DFT results

[hybrid DFT (HSE06)] VMg3O4 (space group Cmmm, #65), substitutional Li impurity at the Mg site (site 1 of 2), 1/12 substitution: theoretical largest energy gap near the Fermi level = 0.471 eV, theoretical HOMO-LUMO energy gap ΔE_HL = 0.208 eV, total spin magnetic moment of the cell = 1 μB, maximum spin magnetic moment on a single atom = 2.347 μB
[DFT (PBEsol)] Pb3TeO4I2 (space group Amm2, #38) (remark: without LO-TO splitting): highest Γ-point phonon frequency = 560 1/cm
[hybrid DFT (HSE06)] Ti4GeC2P (space group P-6m2, #187), neutral Ge self-interstitial, simulation box of 32 atoms: average DOS within approximately ±0.4 eV of the Fermi level = 0.324 states/eV per atom
[hybrid DFT (HSE06)] Al16Ir7Ti6 (space group Fm-3m, #225), substitutional Hg impurity at the Al site (13-fold site), 1/16 substitution: ΔE_sub = 2.41 eV
[DFT (r2SCAN)] Rh6IrFe2(100) (space group C2/m, #12), 12.4-Å-thick slab (remark: doubtful): vacuum work function = 4.91 eV
[hybrid DFT (HSE06)] Sn2Si4C5Ge (space group P2, #3), neutral missing C atom (site 1 of 3), simulation box of 24 atoms: average nearest-neighbor outward relaxation at the defect site = 0.008 Å, maximum host-atom displacement Δr_max = 0.276 Å
[DFT (r2SCAN)] La3Zn2Sn2 (space group Immm), neutral La vacancy (7-fold site), 35-atom cell: average DOS within approximately ±0.4 eV of the Fermi level = 0.719 states/eV per atom
[PET-OMat-S (machine-learned potential)] CdCu2SiS3Se (space group Cm, #8): lowest optical-branch frequency at the BZ center (negative for an imaginary mode) = 51.60 1/cm
[DFT (PBEsol)] Sc4Sb4SeS3 (space group I4mm, #107): average volume per atom = 21.4 Å³/atom
[r2SCAN+D3(BJ)] Sb2SSe2 (space group Cm, #8): average volume per atom = 26.1 Å³/atom
[SCAN] BaS2 (barium disulfide) (space group C2/c, #15), (010)-oriented surface, 9.4-Å-thick slab (remark: doubtful: it includes the strain energy of another functional's geometry): E_surf = 0.63 J m⁻²
[TM] RuCu3Al4 (space group P4/mmm): average DOS within approximately ±0.4 eV of the Fermi level = 0.347 states/eV per atom
[DFT (PBEsol)] Pb4CdS5 (space group Immm), (100) surface, 8.2 Å film: electron affinity (EA) = 3.50 eV
[TASK] pyrochlore Sc2Si2O7 (space group Fd-3m): direction-averaged hole mass m_h (harmonic mean) = 1.461 m_0
[hybrid DFT (HSE06)] W5Ta4Ti(101) (space group P4/mmm, #123), 9.4-Å-thick slab: theoretical E_gap = 0.00 eV
[BEEF-vdW] Ag2CuAsS4 (space group I-4): theoretical HOMO-LUMO energy gap ΔE_HL = 0.408 eV
[PBEsol+DMFT] SnMnFe2N (space group P4/mmm, #123), substitutional Cu impurity at the Fe site, 1/12 substitution: maximum dynamically screened moment of a d shell in the paramagnetic state = 1.732 μB, instantaneous d-shell moment (maximum over sites) = 2.513 μB
[PET-MAD-S 1.6 (machine-learned potential)] Pd4MoNb (space group Pmmm, #47): formation energy = -0.25 eV atom⁻¹
[DFT (r2SCAN)] IrMoSi (space group Pnma, #62), substitutional As impurity at the Si site, 1/8 substitution: ΔE_sub = 1.27 eV
[hybrid DFT (HSE06)] Ca2PdCuP2 (space group P-6m2): average DOS within approximately ±0.4 eV of the Fermi level = 0.229 states/eV per atom
[PET-OMat-S (machine-learned potential)] AlGa2Fe5 (space group I4/mmm, #139): formation energy = -0.12 eV atom⁻¹
[PET-OMAD-S (machine-learned potential)] Sn3Ge3Si (space group Cm, #8), substitutional As impurity at the Sn site (site 5 of 6), 1/18 substitution: ΔE_sub = 0.30 eV
[MACE-MPA-0 (machine-learned potential)] PtCo2Cu3 (space group Pm): average volume per atom = 12.4 Å³/atom
[DFT (LDA)] IrRbCsClBr5 (space group Imm2, #44) (remark: doubtful: it includes the strain energy of another functional's geometry): alloy formation enthalpy from the I4mm parent compounds Cs2IrClBr5 and Rb2IrClBr5 = 2.358 meV atom⁻¹